First-principles data

crystal & space group & case & theory & result & observed \\
\hline
LaTaF₈ & No. 66 & - & r2SCAN & ΔH_f -3.84 eV atom⁻¹ & - \\
MgBe₂TeO₆ & No. 7 & - & r2SCAN & volume 9.9 Å3/atom & - \\
Pd₂CuCd & No. 225 & - & r2SCAN & shear modulus G 37 GPa; E 103 GPa & - \\
Y₅ScO₉ & No. 8 & - & r2SCAN & magnetic moment per atom 0.00 μB/atom & - \\
Ir4BiAs3 & Imm2 & - & r2SCAN & D_calc 14.37 g/cm^3; decomposition energy ΔE_d (compound minus competing phases) 248 meV per atom; cohesive energy 5.00 eV atom⁻¹; N(E_F) 0.48 per eV per atom & - \\
WFeC & Pnma & no spin & r2SCAN & ΔH_f 0.33 eV atom⁻¹ & - \\
Lu₄BiO₄I & No. 10 & - & optB86b-vdW & D_calc 9.98 g/cm^3; N(E_F) 0.201 per eV per atom & - \\
KVF₆ & No. 163 & - & HSE06 & computed bandgap 5.19 eV & - \\
Na₂CuFe₂O₆ & No. 1 & - & r2SCAN & D_calc 4.36 g/cm^3; decomposition energy ΔE_d (compound minus competing phases) 69 meV per atom; cohesive energy 4.35 eV atom⁻¹ & - \\
HfMnSb₂ & No. 164 & - & r²SCAN+rVV10 & ΔH_f -0.45 eV atom⁻¹ & - \\
CsGaTe₂ & No. 15 & - & r²SCAN+rVV10 & D_calc 4.79 g/cm^3; decomposition energy ΔE_d (compound minus competing phases) 30 meV per atom; cohesive energy 3.07 eV atom⁻¹ & - \\
CaIBr & No. 62 & - & Slack's formula on r²SCAN+rVV10's elastic constants & lattice thermal conductivity estimated with the Slack equation at 300 K 0.7 W m-1 K-1 & - \\
BaFe2O4 & C2 & - & PBE & D_calc 4.51 g/cm^3; decomposition energy ΔE_d (compound minus competing phases) 10 meV per atom; cohesive energy 5.31 eV atom⁻¹ & BaFe2O4 (hexagonal, P63/mmc): density = 4.78 g/cm³ (298 K, X-ray) \\
Co₃Au₅Ga₄ & No. 123 & - & r2SCAN & volume 14.4 Å3/atom & - \\
LiAgAl₂S₄ & No. 82 & - & HSE06 & computed bandgap 3.92 eV & - \\
TlFeSe₂ & No. 156 & - & r2SCAN & computed bandgap 0.58 eV & TlFeSe2 (C2/m): band gap = 0.68 eV (electrical conductivity vs temperature) \\